Calculated properties

AlH(CH3)2 adsorbed on Al-terminated RuAl(100) precovered with 1.9 tmm per nm², 1.07 nm² cell, tmm: trimethylenemethane by optB88-vdW//rev-vdW-DF2 (remark: the same calculation in rev-vdW-DF2 missed its lab check on clean surfaces) => adsorption energy (negative if bound) -2.01 eV, change in adsorption energy from the clean surface (positive if weaker) -0.03 eV
CH4 on fluorinated anatase TiO2(001) with on-top F at 4.7 nm⁻², 0.78 intact molecules per nm² by RPBE-D3//r2SCAN+rVV10 (remark: not checked against measurements; the real surface's reconstruction is left out) => adsorption energy (negative if bound) -0.21 eV
CO on Hf/N-terminated HfN(100) by r2SCAN+rVV10//rev-vdW-DF2 (remark: the same calculation in rev-vdW-DF2 missed its lab check) => adsorption energy (negative if bound) -1.28 eV, formation energy (against CH4(g), H2O(g) and H2(g)) 1.79 eV
H2 adsorbed on Ir(211) precovered with 14.6 F per nm², 1.09 nm² cell by optB88-vdW//rev-vdW-DF2 (remark: the same calculation in rev-vdW-DF2 missed its lab check on clean surfaces; the layer has a lower arrangement that the search missed) => adsorption energy (negative if bound) -0.09 eV
NiCp(NO) adsorbed on Al/Ni-terminated NiAl(110) precovered with 3.0 (Cp) per nm², 1.64 nm² cell by rev-vdW-DF2 (remark: this method missed its lab check on clean surfaces) => adsorption energy (negative if bound) -1.58 eV
BCl3 on the AlN(0001) surface with 3/4 ML OH and 1/4 ML H2O on the top Al atoms, 1.00 intact molecules per nm² by ωB97M-V//r2SCAN+rVV10 (remark: not checked against measurements; the slab has an unscreened polarization field; the surface is metastable, as it has a lower form; a bond of the surface opens) => adsorption energy (negative if bound) -1.78 eV
pyrrole adsorbed on Si(111), with one H on each top Si atom, 0.87 intact molecules per nm² by ωB97M-V//r2SCAN+rVV10 (remark: not checked against measurements) => adsorption energy (negative if bound) -0.39 eV
CH3 adsorbed on Ru/Si-terminated CsCl-type RuSi(110) precovered with 7.2 Cl per nm², 0.97 nm² cell by r2SCAN+rVV10//rev-vdW-DF2 (remark: the same calculation in rev-vdW-DF2 missed its lab check on clean surfaces; the surface itself rearranges; the layer rearranges into a higher form than its reference, and a lower one may exist) => adsorption energy (negative if bound) -1.66 eV, change in adsorption energy from the clean surface (positive if weaker) 0.02 eV
WCl5 on silicon-terminated tetragonal WSi2(112) with a pre-existing N(CH3)2 coverage of 3.2 per nm², A = 1.24 nm² by r2SCAN+rVV10//rev-vdW-DF2 (remark: the same calculation in rev-vdW-DF2 missed its lab check on clean surfaces) => adsorption energy (negative if bound) -1.95 eV, change in adsorption energy from the clean surface (positive if weaker) 1.25 eV
HI adsorbed on the Mo(110) surface precovered with 2.7 × 10^14 CH2CHCH2/cm², A = 1.12 nm² by optB88-vdW//rev-vdW-DF2 (remark: the same calculation in rev-vdW-DF2 missed its lab check on clean surfaces) => adsorption energy (negative if bound) -0.81 eV
Ru(cod)(CO)3 adsorbed on Ru(0001) precovered with 7.5 NH per nm², 1.59 nm² cell, cod: 1,5-cyclooctadiene by RPBE//rev-vdW-DF2 (remark: the same calculation in rev-vdW-DF2 missed its lab check on clean surfaces; it may split as it lands; the layer has a lower arrangement that the search missed) => adsorption energy (negative if bound) 0.14 eV
atomic I adsorbed on Si-terminated tetragonal MoSi2(112) precovered with 4.0 N(CH3)2 per nm², 1.24 nm² cell by optB88-vdW//rev-vdW-DF2 (remark: the same calculation in rev-vdW-DF2 missed its lab check on clean surfaces) => adsorption energy (negative if bound) -2.48 eV, change in adsorption energy from the clean surface (positive if weaker) 0.25 eV